Simulation summary

(11-20) rhombohedral GeSe<sub>2</sub>Sn surface (R3m), t<sub>film</sub> = 8.2 Å
functional: SevenNet-l3i5 (machine-learned potential)
E<sub>surf</sub>: 0.16 J m⁻²

GaSe, bismuth on the selenium site (Bi<sub>Se</sub>) in a sheet, 1 in every 18 substituted
functional: MACE-MPA-0 (machine-learned potential)
substitution energy: 1.90 eV

orthorhombic N<sub>5</sub>Nb<sub>4</sub>Ta (Amm2)
functional: DFT (PBE)
density of states within about 0.4 eV of the Fermi energy: 0.115 states/eV per atom

trigonal C<sub>3</sub>Ta<sub>2</sub>Ti (P-3m1)
functional: revPBE
density of states within about 0.2 eV of the Fermi energy: 0.307 states/eV per atom